Simulation summary

| Formula | Space group | Method | Formation energy per atom [eV atom⁻¹] |
|---|---|---|---|
| In2Ga2AsPSb2 | Cm | DFT (PBEsol) | -0.10 |